Calculated properties

With DFT-LDA, we obtain for perovskite PbTiO3 with 4 Zr for Ti in 8 formula units (one quasi-random cell, stress-free) (remark: not checked against measurements) an energy measured from the phase-separated perovskites 0.5 PbTiO3 + 0.5 PbZrO3 of 60.6 meV per formula unit.